Simulation summary

Q: What does r²SCAN give for hexagonal LaNbSn3 (space group P63/mmc)?
A: The unscreened plasma energy of free electrons is 2.56 eV, the least unscreened plasma energy over polarisations is 2.38 eV, the lowest plasmon is 14.69 eV, the sunlight absorbed by an opaque piece is 45 %, the daylight through a 10 nm film is 16 % and the width of hyperbolic range is 0.00 eV.

Task: estimate the r²SCAN result for Nb6InSb (space group Pm-3).
Answer: unscreened plasma energy of free electrons 3.38 eV, sunlight absorbed by an opaque piece 39 %, daylight through a 10 nm film 19 % and mean interband ε2 from 800 to 2500 nm 49

Task: estimate the r²SCAN result for orthorhombic Fe2Pd3Pt (space group Cmmm).
Answer: unscreened plasma energy of free electrons 5.26 eV, least unscreened plasma energy over polarisations 4.97 eV, plasmonic quality −ε1/ε2 at 633 nm 0.27, sunlight absorbed by an opaque piece 33 %, daylight through a 10 nm film 17 % and width of hyperbolic range 0.00 eV

Q: What does r²SCAN give for monoclinic Ca2PtGe3 (space group Cm)?
A: The unscreened plasma energy of free electrons is 2.97 eV, the least unscreened plasma energy over polarisations is 2.07 eV, the lowest plasmon is 14.71 eV, the sunlight absorbed by an opaque piece is 46 %, the daylight through a 10 nm film is 20 % and the width of hyperbolic range is 0.00 eV.

Q: What does r²SCAN give for tetragonal Ti2NbTe (space group P4/mmm)?
A: The unscreened plasma energy of free electrons is 3.69 eV, the least unscreened plasma energy over polarisations is 2.96 eV, the lowest plasmon is 19.42 eV, the sunlight absorbed by an opaque piece is 43 %, the daylight through a 10 nm film is 22 % and the width of hyperbolic range is 0.00 eV.

Task: estimate the r²SCAN result for tetragonal MgTi2V (space group P4/mmm).
Answer: unscreened plasma energy of free electrons 2.65 eV, least unscreened plasma energy over polarisations 2.04 eV, lowest plasmon 14.59 eV, sunlight absorbed by an opaque piece 44 %, daylight through a 10 nm film 23 % and width of hyperbolic range 0.00 eV

Task: estimate the r²SCAN result for monoclinic Ba2Pt2Sn (space group C2/c).
Answer: unscreened plasma energy of free electrons 2.50 eV, least unscreened plasma energy over polarisations 2.06 eV, lowest plasmon 10.79 eV, sunlight absorbed by an opaque piece 50 %, daylight through a 10 nm film 30 % and width of hyperbolic range 0.00 eV

Task: estimate the r²SCAN result for tetragonal Mg3Pd2Sn (space group P4/mmm).
Answer: unscreened plasma energy of free electrons 7.09 eV, least unscreened plasma energy over polarisations 6.50 eV, lowest plasmon 9.84 eV, plasmonic quality −ε1/ε2 at 633 nm 1.4, sunlight absorbed by an opaque piece 22 % and daylight through a 10 nm film 27 %

Q: What does r²SCAN give for NbPt5 (space group Cmmm)?
A: The unscreened plasma energy of free electrons is 4.46 eV, the least unscreened plasma energy over polarisations is 3.63 eV, the sunlight absorbed by an opaque piece is 36 %, the daylight through a 10 nm film is 10 %, the width of hyperbolic range is 0.00 eV and the mean interband ε2 from 800 to 2500 nm is 42.

Task: estimate the r²SCAN result for orthorhombic Ag6Zn6Bi (space group Immm).
Answer: unscreened plasma energy of free electrons 4.50 eV, least unscreened plasma energy over polarisations 3.93 eV, lowest plasmon 9.99 eV, plasmonic quality −ε1/ε2 at 633 nm 0.48, sunlight absorbed by an opaque piece 30 % and daylight through a 10 nm film 12 %

Task: estimate the r²SCAN result for orthorhombic Sc2PdCuAl4 (space group Amm2).
Answer: unscreened plasma energy of free electrons 3.25 eV, least unscreened plasma energy over polarisations 2.16 eV, lowest plasmon 15.31 eV, plasmonic quality −ε1/ε2 at 633 nm 0.12, sunlight absorbed by an opaque piece 43 % and daylight through a 10 nm film 23 %

Task: estimate the r²SCAN result for tetragonal ordered Cs0.5Na0.5N2 (space group I41/amd).
Answer: unscreened plasma energy of free electrons 1.93 eV, least unscreened plasma energy over polarisations 1.02 eV, lowest plasmon 2.28 eV, width of clear window above plasmon 5.13 eV, plasmonic quality −ε1/ε2 at 633 nm 3.2 and sunlight absorbed by an opaque piece 46 %

Task: estimate the r2SCAN+rVV10 result for monoclinic ordered Sn3AsTe0.5Se1.5 (space group C2/m).
Answer: unscreened plasma energy of free electrons 4.30 eV, least unscreened plasma energy over polarisations 3.83 eV, lowest plasmon 0.93 eV, width of clear window above plasmon 0.00 eV, plasmonic quality −ε1/ε2 at 633 nm 0.12 and sunlight absorbed by an opaque piece 36 %

Q: What does r²SCAN give for Pt4Ge3Si (space group Pm)?
A: The unscreened plasma energy of free electrons is 4.46 eV, the least unscreened plasma energy over polarisations is 4.20 eV, the lowest plasmon is 19.01 eV, the sunlight absorbed by an opaque piece is 47 %, the daylight through a 10 nm film is 23 % and the width of hyperbolic range is 0.00 eV.

Task: estimate the r²SCAN result for hexagonal YScPt4In2 (space group P-6m2).
Answer: unscreened plasma energy of free electrons 4.56 eV, least unscreened plasma energy over polarisations 3.85 eV, lowest plasmon 11.97 eV, plasmonic quality −ε1/ε2 at 633 nm 0.09, sunlight absorbed by an opaque piece 42 % and daylight through a 10 nm film 34 %

Task: estimate the r²SCAN result for orthorhombic Ir2NiGe (space group Fmmm).
Answer: unscreened plasma energy of free electrons 2.29 eV, least unscreened plasma energy over polarisations 1.91 eV, plasmonic quality −ε1/ε2 at 633 nm 0.12, sunlight absorbed by an opaque piece 38 %, daylight through a 10 nm film 17 % and width of hyperbolic range 0.00 eV

Task: estimate the r²SCAN result for Sc2MnZnC (space group P4/mmm).
Answer: unscreened plasma energy of free electrons 3.45 eV, least unscreened plasma energy over polarisations 3.33 eV, lowest plasmon 14.30 eV, sunlight absorbed by an opaque piece 52 %, daylight through a 10 nm film 30 % and width of hyperbolic range 0.00 eV

Task: estimate the r²SCAN result for Mg2Cu3Au4 (space group C2/m).
Answer: unscreened plasma energy of free electrons 7.14 eV, least unscreened plasma energy over polarisations 6.77 eV, plasmonic quality −ε1/ε2 at 633 nm 2.4, sunlight absorbed by an opaque piece 21 %, daylight through a 10 nm film 44 % and width of hyperbolic range 0.00 eV

Task: estimate the r²SCAN result for Sc4RhCu2Zn (space group R-3m).
Answer: unscreened plasma energy of free electrons 4.46 eV, least unscreened plasma energy over polarisations 4.21 eV, lowest plasmon 13.11 eV, plasmonic quality −ε1/ε2 at 633 nm 0.17, sunlight absorbed by an opaque piece 42 % and daylight through a 10 nm film 42 %

Q: What does r²SCAN give for orthorhombic Mg14ZrGa (space group Amm2)?
A: The unscreened plasma energy of free electrons is 4.02 eV, the least unscreened plasma energy over polarisations is 3.60 eV, the lowest plasmon is 11.70 eV, the plasmonic quality −ε1/ε2 at 633 nm is 1.2, the sunlight absorbed by an opaque piece is 21 % and the daylight through a 10 nm film is 19 %.

Task: estimate the r²SCAN result for monoclinic PaTcIn (space group C2/m).
Answer: unscreened plasma energy of free electrons 2.50 eV, least unscreened plasma energy over polarisations 2.19 eV, lowest plasmon 16.58 eV, sunlight absorbed by an opaque piece 46 %, daylight through a 10 nm film 20 % and width of hyperbolic range 0.00 eV

Task: estimate the r²SCAN result for rhombohedral Zn5Al3 (space group R-3m).
Answer: unscreened plasma energy of free electrons 10.36 eV, least unscreened plasma energy over polarisations 9.54 eV, lowest plasmon 13.94 eV, plasmonic quality −ε1/ε2 at 633 nm 1.3, sunlight absorbed by an opaque piece 13 % and daylight through a 10 nm film 13 %

Task: estimate the r²SCAN result for orthorhombic La2IrPdGe4 (space group Amm2).
Answer: unscreened plasma energy of free electrons 4.30 eV, least unscreened plasma energy over polarisations 2.30 eV, lowest plasmon 13.23 eV, sunlight absorbed by an opaque piece 45 %, daylight through a 10 nm film 32 % and width of hyperbolic range 0.00 eV

Task: estimate the r²SCAN result for orthorhombic CuGa3 (space group Immm).
Answer: unscreened plasma energy of free electrons 7.44 eV, least unscreened plasma energy over polarisations 6.74 eV, lowest plasmon 14.27 eV, plasmonic quality −ε1/ε2 at 633 nm 0.50, sunlight absorbed by an opaque piece 20 % and daylight through a 10 nm film 10 %

Task: estimate the r²SCAN result for Y2CrZnAs2O2 (space group P-4m2).
Answer: unscreened plasma energy of free electrons 1.60 eV, least unscreened plasma energy over polarisations 0.35 eV, lowest plasmon 1.36 eV, width of clear window above plasmon 0.00 eV, sunlight absorbed by an opaque piece 71 % and daylight through a 10 nm film 68 %

Q: What does r2SCAN+rVV10 give for monoclinic Ca2SbSe (space group C2/m)?
A: The unscreened plasma energy of free electrons is 3.50 eV, the least unscreened plasma energy over polarisations is 0.17 eV, the lowest plasmon is 2.35 eV, the interband onset is 0.56 eV, the width of clear window above plasmon is 0.00 eV and the sunlight absorbed by an opaque piece is 60 %.

Task: estimate the r²SCAN result for tetragonal Ta3WMo4 (space group P4/mmm).
Answer: unscreened plasma energy of free electrons 7.28 eV, least unscreened plasma energy over polarisations 6.71 eV, lowest plasmon 15.17 eV, plasmonic quality −ε1/ε2 at 633 nm 0.17, sunlight absorbed by an opaque piece 35 % and daylight through a 10 nm film 23 %

Task: estimate the r²SCAN result for orthorhombic PdAg (space group Pmmn).
Answer: unscreened plasma energy of free electrons 5.70 eV, least unscreened plasma energy over polarisations 5.61 eV, plasmonic quality −ε1/ε2 at 633 nm 0.34, sunlight absorbed by an opaque piece 37 %, daylight through a 10 nm film 27 % and width of hyperbolic range 0.00 eV

Task: estimate the r²SCAN result for tetragonal LaPtAs (space group I41md).
Answer: unscreened plasma energy of free electrons 2.43 eV, least unscreened plasma energy over polarisations 1.65 eV, lowest plasmon 13.37 eV, sunlight absorbed by an opaque piece 56 %, daylight through a 10 nm film 32 % and width of hyperbolic range 0.00 eV

Task: estimate the r²SCAN result for monoclinic La2NiGeN (space group P21/m).
Answer: unscreened plasma energy of free electrons 2.24 eV, least unscreened plasma energy over polarisations 1.12 eV, lowest plasmon 12.82 eV, sunlight absorbed by an opaque piece 57 %, daylight through a 10 nm film 37 % and width of hyperbolic range 0.00 eV

Q: What does r²SCAN give for tetragonal LaNiGe3 (space group I4mm)?
A: The unscreened plasma energy of free electrons is 4.56 eV, the least unscreened plasma energy over polarisations is 2.60 eV, the lowest plasmon is 15.51 eV, the plasmonic quality −ε1/ε2 at 633 nm is 0.06, the sunlight absorbed by an opaque piece is 40 % and the daylight through a 10 nm film is 18 %.

Task: estimate the r²SCAN result for monoclinic Pd4Cu5As (space group C2/m).
Answer: unscreened plasma energy of free electrons 4.72 eV, least unscreened plasma energy over polarisations 3.56 eV, plasmonic quality −ε1/ε2 at 633 nm 0.49, sunlight absorbed by an opaque piece 35 %, daylight through a 10 nm film 27 % and width of hyperbolic range 0.00 eV